Computed values

- alpha-cristobalite SiO2 (101) surface carrying 4.9 × 10¹⁴ single silanols/cm², band of the Hf-O stretch of O bonded to Hf and O (mixed with the bend of OH bonded to Hf and Si; 2 modes per cell) at the reacting site after the step O-HfCl3* + H2O2 → O-HfCl2(OOH)* + HCl (earlier: HfCl4 binds at O-H and loses Cl as HCl), 1.6 nm² supercell: r2SCAN+rVV10 (remark: the product may have lower forms; less sure, as it couples to atoms that were held) proportion of the band due to the named motion 43 %